First-principles data

Task: estimate the MS-B86bl result for As2 Ge1 Hg2 P2 Sn1 (C2).
Answer: excess enthalpy over a mechanical mixture of I-4 Hg2SnGeP4 and I-4 Hg2SnGeAs4 6.477 meV per atom